First-principles data

Q: What does LDA give for sphalerite-type GaN with 8.33% Mg occupancy of the cation sites and 8.33% O occupancy of the anion sites (zero stress, one Ga$_{44}$Mg$_4$N$_{44}$O$_4$ special quasirandom structure (SQS)) (remark: not checked against measurements)?
A: The ΔE vs. wurtzite (B4) is 5.2 meV per formula unit.

Q: What does LDA give for rock salt-type AlN:Er (4.17% of cations) (zero stress, one Al$_{46}$Er$_2$N$_{48}$ special quasirandom structure (SQS)) (remark: the same calculation in r2SCAN+rVV10 missed its lab check)?
A: The ΔE vs. wurtzite (B4) is 219.3 meV per formula unit.

Task: estimate the LDA result for zinc-blende-type Al$_{0.67}$Sc$_{0.33}$N alloyed with Ga at a cation fraction of 16.7% (zero stress, one Al$_{24}$Sc$_{16}$Ga$_8$N$_{48}$ special quasirandom structure (SQS)) (remark: not checked against measurements).
Answer: ΔE vs. wurtzite (B4) 90.3 meV per formula unit

Q: What does r2SCAN give for cubic zinc-blende ZnO with In substituted on 4.17% of the cation sites and 2.08% of the cation sites left vacant for charge compensation (zero stress, one Zn$_{45}$In$_2$O$_{48}$ special quasirandom structure (SQS)) (remark: not checked against measurements)?
A: The ΔE vs. wurtzite (B4) is 19.7 meV per formula unit.

Q: What does r2SCAN give for layered hexagonal (held flat) Ga0.75Sc0.25N with O on 12.5% of the anion sites and compensating vacancies on 4.17% of the cation sites (stress-free, one quasi-random Ga34Sc12N42O6 cell) (remark: not checked against measurements)?
A: The ΔE vs. wurtzite (B4) is 247.6 meV per formula unit.

Q: What does HSE06 on r2SCAN+rVV10 geometries give for calcium and hafnium co-doped AlN, rocksalt phase, at 4.17% and 4.17% of the cation sites, respectively (zero stress, one Al$_{44}$Ca$_2$Hf$_2$N$_{48}$ special quasirandom structure (SQS)) (remark: the same calculation in r2SCAN+rVV10 missed its lab check)?
A: The ΔE vs. wurtzite (B4) is 289.0 meV per formula unit.

Task: estimate the LDA result for Al$_{0.75}$Sc$_{0.25}$N in the flat-layer P6_3/mmc-type hexagonal structure (planarity imposed), 4.17% of cation sites occupied by La (zero stress, one Al$_{34}$Sc$_{12}$La$_2$N$_{48}$ special quasirandom structure (SQS)) (remark: not checked against measurements).
Answer: ΔE vs. wurtzite (B4) 125.8 meV per formula unit

Q: What does LDA give for zinc blende ZnO with Ca on 33.3% of the cation sites (stress-free, one quasi-random Zn32Ca16O48 cell) (remark: not checked against measurements)?
A: The ΔE vs. wurtzite (B4) is 38.9 meV per formula unit.

Q: What does r2SCAN give for rock salt-type AlN:Cr (4.17% of cations) (zero stress, one Al$_{46}$Cr$_2$N$_{48}$ special quasirandom structure (SQS)) (remark: the same calculation in r2SCAN+rVV10 missed its lab check)?
A: The ΔE vs. wurtzite (B4) is 261.3 meV per formula unit.

Q: What does r2SCAN+rVV10 give for zinc-blende-type AlN alloyed with In at a cation fraction of 8.33% (zero stress, one Al$_{44}$In$_4$N$_{48}$ special quasirandom structure (SQS)) (remark: not checked against measurements)?
A: The ΔE vs. wurtzite (B4) is 49.8 meV per formula unit.

Q: What does r2SCAN+rVV10 give for zinc and tantalum co-doped AlN, rocksalt phase, at 4.17% and 2.08% of the cation sites, respectively (zero stress, one Al$_{45}$Zn$_2$TaN$_{48}$ special quasirandom structure (SQS)) (remark: this method missed its lab check)?
A: The ΔE vs. wurtzite (B4) is 309.8 meV per formula unit.

Q: What does HSE06 on r2SCAN+rVV10 geometries give for rs-Al$_{0.75}$Sc$_{0.25}$N with 18.8% Ge and 6.25% charge-compensating vacancies on the cation sites (zero stress, one Al$_{24}$Sc$_{12}$Ge$_9$N$_{48}$ special quasirandom structure (SQS)) (remark: the same calculation in r2SCAN+rVV10 missed its lab check)?
A: The ΔE vs. wurtzite (B4) is 219.5 meV per formula unit.

Task: estimate the r2SCAN+rVV10 result for Al$_{0.83}$Sc$_{0.17}$N in the flat-layer P6_3/mmc-type hexagonal structure (planarity imposed), 12.5% of cation sites occupied by Lu (zero stress, one Al$_{34}$Sc$_8$Lu$_6$N$_{48}$ special quasirandom structure (SQS)) (remark: not checked against measurements).
Answer: ΔE vs. wurtzite (B4) 123.4 meV per formula unit

Task: estimate the PBEsol result for rock salt ZnO with Cd on 16.7% of the cation sites (stress-free, one quasi-random Zn40Cd8O48 cell) (remark: the same calculation in r2SCAN+rVV10 missed its lab check).
Answer: ΔE vs. wurtzite (B4) 202.0 meV per formula unit

Q: What does r2SCAN+rVV10 give for zinc-blende-type Al$_{0.75}$Sc$_{0.25}$N alloyed with Ga at a cation fraction of 25% (zero stress, one Al$_{24}$Sc$_{12}$Ga$_{12}$N$_{48}$ special quasirandom structure (SQS)) (remark: not checked against measurements)?
A: The ΔE vs. wurtzite (B4) is 84.2 meV per formula unit.

Task: estimate the LDA result for AlN in the flat-layer P6_3/mmc-type hexagonal structure (planarity imposed), 33.3% of cation sites occupied by Lu (zero stress, one Al$_{32}$Lu$_{16}$N$_{48}$ special quasirandom structure (SQS)) (remark: not checked against measurements).
Answer: ΔE vs. wurtzite (B4) 126.9 meV per formula unit

Task: estimate the LDA result for zinc-blende-type Al$_{0.75}$Sc$_{0.25}$N alloyed with Gd at a cation fraction of 16.7% (zero stress, one Al$_{28}$Sc$_{12}$Gd$_8$N$_{48}$ special quasirandom structure (SQS)) (remark: not checked against measurements).
Answer: ΔE vs. wurtzite (B4) 112.2 meV per formula unit

Q: What does r2SCAN+rVV10 give for layered hexagonal (held flat) ZnO with Mg on 58.3% of the cation sites (stress-free, one quasi-random Mg28Zn20O48 cell) (remark: not checked against measurements)?
A: The ΔE vs. wurtzite (B4) is -13.1 meV per formula unit.

Q: What does HSE06 on r2SCAN+rVV10 geometries give for layered hexagonal (held flat) GaN with B on 2.08% of the cation sites (stress-free, one quasi-random Ga47BN48 cell) (remark: not checked against measurements)?
A: The ΔE vs. wurtzite (B4) is 479.5 meV per formula unit.

Q: What does HSE06 on r2SCAN+rVV10 geometries give for zinc-blende-type GaN alloyed with Sc at a cation fraction of 41.7% (zero stress, one Ga$_{28}$Sc$_{20}$N$_{48}$ special quasirandom structure (SQS)) (remark: not checked against measurements)?
A: The ΔE vs. wurtzite (B4) is 76.9 meV per formula unit.

Task: estimate the r2SCAN+rVV10 result for magnesium and molybdenum co-doped AlN, rocksalt phase, at 12.5% and 4.17% of the cation sites, respectively (zero stress, one Al$_{40}$Mg$_6$Mo$_2$N$_{48}$ special quasirandom structure (SQS)) (remark: this method missed its lab check).
Answer: ΔE vs. wurtzite (B4) 185.7 meV per formula unit

Q: What does r2SCAN give for sphalerite-type AlN with 2.08% Be occupancy of the cation sites and 2.08% O occupancy of the anion sites (zero stress, one Al$_{47}$BeN$_{47}$O special quasirandom structure (SQS)) (remark: not checked against measurements)?
A: The ΔE vs. wurtzite (B4) is 48.1 meV per formula unit.

Task: estimate the LDA result for zinc blende ZnO with Mg on 25% of the cation sites (stress-free, one quasi-random Zn36Mg12O48 cell) (remark: not checked against measurements).
Answer: ΔE vs. wurtzite (B4) 20.3 meV per formula unit

Task: estimate the r2SCAN+rVV10 result for layered hexagonal Al$_{0.67}$Sc$_{0.33}$N (layers constrained to be planar) co-doped with 2.08% Mg on the cation sublattice and 2.08% O on the anion sublattice (zero stress, one Al$_{31}$Sc$_{16}$MgN$_{47}$O special quasirandom structure (SQS)) (remark: not checked against measurements).
Answer: ΔE vs. wurtzite (B4) 70.8 meV per formula unit

Task: estimate the PBEsol result for zinc-blende-type AlN alloyed with Dy at a cation fraction of 8.33% (zero stress, one Al$_{44}$Dy$_4$N$_{48}$ special quasirandom structure (SQS)) (remark: not checked against measurements).
Answer: ΔE vs. wurtzite (B4) 54.3 meV per formula unit

Task: estimate the HSE06 on r2SCAN+rVV10 geometries result for vacancy-compensated Mg-substituted B1-GaN (dopant cation fraction 6.25%, 2.08% of N sites empty) (zero stress, one Ga$_{45}$Mg$_3$N$_{47}$ special quasirandom structure (SQS)) (remark: the same calculation in r2SCAN+rVV10 missed its lab check).
Answer: ΔE vs. wurtzite (B4) 799.0 meV per formula unit

Task: estimate the r2SCAN result for cubic zincblende GaN having O on 12.5% of its anion sites and compensating vacancies on 4.17% of its cation sites (relaxed lattice, Ga$_{46}$N$_{42}$O$_6$ simulation cell) (remark: not checked against measurements).
Answer: ΔE vs. wurtzite (B4) 22.9 meV per formula unit

Task: estimate the HSE06 on r2SCAN+rVV10 geometries result for rock salt Al0.75Sc0.25N with In on 16.7% of the cation sites (stress-free, one quasi-random Al28Sc12In8N48 cell) (remark: the same calculation in r2SCAN+rVV10 missed its lab check).
Answer: ΔE vs. wurtzite (B4) 261.8 meV per formula unit

Q: What does LDA give for layered hexagonal (held flat) AlN with Cr on 16.7% of the cation sites (stress-free, one quasi-random Al40Cr8N48 cell) (remark: not checked against measurements; an electronic state is unsure)?
A: The ΔE vs. wurtzite (B4) is 55.8 meV per formula unit.

Q: What does HSE06 on r2SCAN+rVV10 geometries give for vacancy-compensated Ca-substituted B1-GaN (dopant cation fraction 6.25%, 2.08% of N sites empty) (zero stress, one Ga$_{45}$Ca$_3$N$_{47}$ special quasirandom structure (SQS)) (remark: the same calculation in r2SCAN+rVV10 missed its lab check)?
A: The ΔE vs. wurtzite (B4) is 776.5 meV per formula unit.

Q: What does HSE06 on r2SCAN+rVV10 geometries give for zinc-blende-type Al$_{0.83}$Sc$_{0.17}$N alloyed with Lu at a cation fraction of 4.17% (zero stress, one Al$_{38}$Sc$_8$Lu$_2$N$_{48}$ special quasirandom structure (SQS)) (remark: not checked against measurements)?
A: The ΔE vs. wurtzite (B4) is 86.8 meV per formula unit.

Task: estimate the HSE06 on r2SCAN+rVV10 geometries result for rock salt-type ZnO:Sr (8.33% of cations) (zero stress, one Zn$_{44}$Sr$_4$O$_{48}$ special quasirandom structure (SQS)) (remark: the same calculation in r2SCAN+rVV10 missed its lab check).
Answer: ΔE vs. wurtzite (B4) 254.6 meV per formula unit